DFT results

| Crystal | Symmetry | Case | Functional | Remark | Result |
|---|---|---|---|---|---|
| NaCl-type scandium phosphide | - | - | DFT-r2SCAN | - | N(E) within ~0.4 eV of E<sub>F</sub> 0.105 states/eV per atom; shear modulus (VRH average) 69.30 GPa; Hill-averaged Young's modulus 169.6 GPa; elastic tensor component C<sub>11</sub> 226.7 GPa; elastic tensor component C<sub>12</sub> 40.27 GPa; elastic tensor component C<sub>44</sub> 56.74 GPa |
| Cu<sub>2</sub>Au<sub>2</sub>Ag | #15 | - | AM05 | - | N(E) within ~0.4 eV of E<sub>F</sub> 0.278 states/eV per atom |
| Be2V | P63/mmc | on the lattice of Be2Mo | r2SCAN+D3(BJ)-ATM | - | N(E) within ~0.4 eV of E<sub>F</sub> 0.792 states/eV per atom |
| Zr<sub>3</sub>Nb<sub>2</sub>MoN<sub>6</sub> | #156 | - | DFT-PBEsol | - | N(E) within ~0.4 eV of E<sub>F</sub> 0.398 states/eV per atom; shear modulus (VRH average) 123.5 GPa; Hill-averaged Young's modulus 325.6 GPa; elastic tensor component C<sub>11</sub> 504.6 GPa; elastic tensor component C<sub>12</sub> 183.7 GPa; elastic tensor component C<sub>13</sub> 193.6 GPa |
| RhCdAuZn3 | I4/mmm | - | rev-vdW-DF2 | - | N(E) within ~0.4 eV of E<sub>F</sub> 0.294 states/eV per atom |
| TaNb2Al9 | Fmmm | - | OFR2 | - | N(E) within ~0.4 eV of E<sub>F</sub> 0.164 states/eV per atom |
| Fe<sub>3</sub>IrN | #221 | - | DFT-r2SCAN | doubtful: two programs disagree under PBEsol | N(E) within ~0.4 eV of E<sub>F</sub> 0.713 states/eV per atom |
| SnW<sub>4</sub>S<sub>3</sub>Se<sub>7</sub> | #156 | using the SnPt<sub>4</sub>S<sub>3</sub>Se<sub>7</sub> cell parameters | DFT (LDA) | doubtful: it relaxed to a cell whose proportions differ from the given one's by over 8% | N(E) within ~0.4 eV of E<sub>F</sub> 0.695 states/eV per atom |
| BaCaAg4Sn4 | Cmmm | - | vdW-DF2 | - | N(E) within ~0.4 eV of E<sub>F</sub> 0.437 states/eV per atom; mixing enthalpy with respect to I4/mmm BaAg<sub>2</sub>Sn<sub>2</sub> and I4/mmm CaAg<sub>2</sub>Sn<sub>2</sub> 9.829 meV per atom |
| ZrSc<sub>3</sub>In<sub>2</sub>Al<sub>2</sub> | #107 | - | WC | - | N(E) within ~0.4 eV of E<sub>F</sub> 0.841 states/eV per atom |
| Ti5VC6 | P-3m1 | - | DFT-PBEsol | - | N(E) within ~0.4 eV of E<sub>F</sub> 0.237 states/eV per atom; shear modulus (VRH average) 199.7 GPa; Hill-averaged Young's modulus 483.2 GPa; elastic tensor component C<sub>11</sub> 538.5 GPa; elastic tensor component C<sub>12</sub> 136.4 GPa; elastic tensor component C<sub>13</sub> 156.4 GPa |
| CuAuMnGeSe4 | I-4 | - | vdW-DF2 | - | N(E) within ~0.4 eV of E<sub>F</sub> 0.506 states/eV per atom; spin polarization near E<sub>F</sub> 30.52 %; largest local spin magnetic moment μ<sub>spin</sub> 3.752 μ_B |
| Sb<sub>4</sub>Si<sub>3</sub>GeS<sub>4</sub> | #121 | - | rVV10 | - | N(E) within ~0.4 eV of E<sub>F</sub> 0.449 states/eV per atom |
| ZrTi<sub>3</sub>P<sub>2</sub>Se<sub>4</sub> | #6 | - | DFT-r2SCAN | - | N(E) within ~0.4 eV of E<sub>F</sub> 0.377 states/eV per atom |
| Ba<sub>3</sub>CaRu<sub>2</sub>O<sub>9</sub> | #164 | - | DFT-PBEsol | - | N(E) within ~0.4 eV of E<sub>F</sub> 0.599 states/eV per atom |
| La<sub>6</sub>Al<sub>3</sub>Ga<sub>2</sub>Ge | #5 | - | DFT-HSE06 | - | N(E) within ~0.4 eV of E<sub>F</sub> 0.708 states/eV per atom; maximum zone-centre vibrational frequency of the computational cell 273.6 cm-1 |
| Pt<sub>2</sub>Pd<sub>3</sub>Cu | #123 | - | DFT-r2SCAN | - | N(E) within ~0.4 eV of E<sub>F</sub> 1.283 states/eV per atom |
| Mo2InGaO6 | Pm | - | rVV10 | - | N(E) within ~0.4 eV of E<sub>F</sub> 0.268 states/eV per atom; largest local spin magnetic moment μ<sub>spin</sub> 1.793 μ_B |
| BaMg<sub>2</sub>AuAg | #42 | - | DFT (LDA) | - | N(E) within ~0.4 eV of E<sub>F</sub> 0.508 states/eV per atom |
| Ti<sub>2</sub>NbAl<sub>9</sub> | #164 | - | DFT-PBEsol | - | N(E) within ~0.4 eV of E<sub>F</sub> 0.565 states/eV per atom; shear modulus (VRH average) 72.42 GPa; Hill-averaged Young's modulus 180.3 GPa; maximum zone-centre vibrational frequency of the computational cell 351.5 cm-1; mixing enthalpy with respect to Pm-3m TiAl<sub>3</sub> and Pm-3m NbAl<sub>3</sub> -0.013 meV per atom; Poisson's ratio from the Hill-averaged bulk and shear moduli 0.245 |
| Y<sub>3</sub>ZnHgIn | #139 | - | HSE12s | - | N(E) within ~0.4 eV of E<sub>F</sub> 0.594 states/eV per atom; mixing enthalpy with respect to P4/mmm Y<sub>3</sub>Zn<sub>2</sub>In and P4/mmm Y<sub>3</sub>Hg<sub>2</sub>In 6.911 meV per atom |
| ZrWMo2Si8 | P4/mmm | - | r2SCAN+SOC | - | N(E) within ~0.4 eV of E<sub>F</sub> 0.195 states/eV per atom |
| Nb<sub>5</sub>VAl<sub>2</sub> | #139 | - | r2SCAN+rVV10 | - | N(E) within ~0.4 eV of E<sub>F</sub> 0.692 states/eV per atom; mixing enthalpy with respect to P4/mmm V<sub>3</sub>Al and P4/mmm Nb<sub>3</sub>Al 29.68 meV per atom |
| rocksalt indium(III) phosphide | - | - | r2SCAN-L | - | N(E) within ~0.4 eV of E<sub>F</sub> 0.519 states/eV per atom |
| Y<sub>2</sub>ScPt<sub>6</sub>Pd<sub>3</sub> | #12 | - | DFT-HSE06 | - | N(E) within ~0.4 eV of E<sub>F</sub> 0.484 states/eV per atom |
| Cr<sub>5</sub>Cu | #10 | - | DFT-r2SCAN | - | N(E) within ~0.4 eV of E<sub>F</sub> 0.899 states/eV per atom |
| HfWSi | #62 | - | BEEF-vdW | - | N(E) within ~0.4 eV of E<sub>F</sub> 0.415 states/eV per atom |
| Cr3ReFe2Al2 | Fmmm | - | DFT-PBEsol | doubtful | N(E) within ~0.4 eV of E<sub>F</sub> 0.975 states/eV per atom |
| BaCa<sub>3</sub>Ag<sub>4</sub>Sn<sub>4</sub> | #5 | - | MS2 | - | N(E) within ~0.4 eV of E<sub>F</sub> 0.333 states/eV per atom |
| Lu<sub>6</sub>P<sub>3</sub>TeSe<sub>2</sub> | #12 | - | DFT-HSE06 | - | N(E) within ~0.4 eV of E<sub>F</sub> 0.270 states/eV per atom |
| Mg4ZnCd3Hg4 | P-43m | on the lattice of Mg4ZnCd3In4 | DFT (LDA) | - | N(E) within ~0.4 eV of E<sub>F</sub> 0.388 states/eV per atom |
| CoIrPt<sub>4</sub> | #12 | - | SOGGA11 | - | N(E) within ~0.4 eV of E<sub>F</sub> 1.340 states/eV per atom; spin polarization near E<sub>F</sub> -22.02 %; largest local spin magnetic moment μ<sub>spin</sub> 2.030 μ_B; mixing enthalpy with respect to Immm IrPt<sub>2</sub> and Immm CoPt<sub>2</sub> -14.40 meV per atom |